C3TiV2 (space group C2/m, no. 12), (10-1) slab by DFT (r2SCAN) → E_vac − EF 4.03 eV
Mg6Pt3Sn (space group P4/mmm, no. 123), (001) slab by DFT (r2SCAN) → E_vac − EF 4.50 eV
L10 IrMn, (201) slab by DFT (r2SCAN) → E_vac − EF 4.54 eV
AuCd2Zn (space group Fm-3m, no. 225), (311) slab by DFT (r2SCAN) → E_vac − EF 4.06 eV
Pd3S2 (space group R32, no. 155), (10-14) slab by DFT (r2SCAN) → E_vac − EF 5.37 eV
AcMgSb2 (space group Pbcm, no. 57), (110) slab by r2SCAN+rVV10 → E_vac − EF 4.05 eV
FeNiSi4 (space group I41/amd, no. 141), (110) slab, without spin polarization by DFT (r2SCAN) → E_vac − EF 4.83 eV
La2NiIr3 (space group R-3m), (11-23) surface, no spin by DFT (r2SCAN) → E_vac − EF 3.06 eV